DFT results

compound  symmetry  case  functional  remark  ΔH_f [eV per atom]  measured
cubic Ga4SbAs3  P-43m  -  DFT (PBE)  -  -0.28  -
monoclinic Cd5HgS6  Cm  -  PBE+D3(BJ)  doubtful: it includes the strain energy of another functional's geometry  -0.62  -
orthorhombic TaV3O8  Amm2  -  DFT (r2SCAN)  doubtful: it includes the strain energy of another functional's geometry  -2.69  -
MnZnTe2  P-3m1  -  DFT (PBEsol)  -  -0.03  -
rhombohedral In3AlSb4  R3m  -  DFT (PBEsol)  -  -0.07  -
trigonal NbGeC2  P3m1  -  DFT (PBEsol)  -  0.25  -
orthorhombic HfZr2MoSi4  Pmmm  -  PET-OMAD-S (machine-learned potential)  -  -0.47  -
trigonal MnVBi2  P-3m1  -  DFT (PBE)  -  0.28  -
PbSnSSe  R3m  -  vdW-DF-cx  -  -0.66  -
hexagonal InN  P-6m2  -  AM05  -  0.43  InN (wurtzite, P63mc): formation enthalpy = -4.6 kcal/mol, or -0.0997 eV/atom (298 K)
tetragonal Sc3Al2N5  I4/mmm  -  PET-OMAD-S (machine-learned potential)  -  -1.67  -
cubic Sr2CrReO6  Fm-3m  -  DFT (PBE)  doubtful: it includes the strain energy of another functional's geometry  -2.20  -
orthorhombic TiSi2O6  C222  -  RPBE  doubtful: it includes the strain energy of another functional's geometry  -2.60  -
SnGeO4  -  2D form  DFT (PBE)  -  -1.45  -
LiMgHBr2  P2/m  -  DFT (PBEsol)  -  -1.12  -
eta-Cu2In  -  -  PET-OMat-S (machine-learned potential)  -  0.09  formation enthalpy = -24 kJ/mol (η)
cubic GeTiO3  Pm-3m  -  MACE-MPA-0 (machine-learned potential)  -  -2.08  -
tetragonal CuScO2  P4/mmm  -  DFT (r2SCAN)  doubtful: it includes the strain energy of another functional's geometry  -1.99  -
orthorhombic Mn2FePtNi4  Pmm2  -  DFT (PBEsol)  -  -0.08  -
cubic Ti4Ir7Ge6  Im-3m  -  PET-OMat-S (machine-learned potential)  -  -0.58  -
trigonal Hf5MoC4  P-3m1  -  DFT (PBEsol)  -  -0.60  -
trigonal ZrTiSe4  P-3m1  -  PBE+D3(BJ)  -  -1.21  -
hexagonal Pd4SiGe  P-6m2  -  optB86b-vdW  doubtful: it includes the strain energy of another functional's geometry  -0.43  -
tetragonal Cs2Na2OBr2  I4/mmm  -  DFT (LDA)  doubtful: it includes the strain energy of another functional's geometry  -1.52  -
rhombohedral SrTa2V2O11  R-3m  -  PBE+U  -  -3.01  -
monoclinic TiNbCN  Cm  -  PET-MAD-S 1.6 (machine-learned potential)  -  -1.26  -
tetragonal WSe3  P4/mbm  -  DFT (PBE)  doubtful: it includes the strain energy of another functional's geometry  0.03  -
CsAu3PCl  P3m1  -  r²SCAN+D3(BJ)  doubtful: it relaxed to a cell whose proportions differ from the given one's by over 8%  -0.42  -
cubic ScSn2  Fd-3m  -  PET-MAD-S 1.6 (machine-learned potential)  -  0.05  -
orthorhombic InCu3O2  Pmma  -  LAK  doubtful: it includes the strain energy of another functional's geometry  -0.64  -
CdS5  Pmn21  -  PBE+D3(BJ)  -  -0.07  -
rhombohedral WTe2  R3m  -  r²SCAN+rVV10  -  -0.08  WTe2 (Pmn21): formation enthalpy = -38 kJ/mol (single crystal, 298.15 K, fluorine combustion calorimetry)